DFT-PBE run on AuAgPb2 in Fm-3m finished: volume = 24.5 Å³/atom
MACE-MPA-0 (machine-learned potential) run on SrGeS3 in R32 finished: volume = 24.2 Å³/atom